[PBEsol] NaGeP (#160): volume = 21.5 Å³/atom